Q: What does r²SCAN+rVV10 give for BNH2 (Pmma)?
A: The bulk modulus is 38 GPa.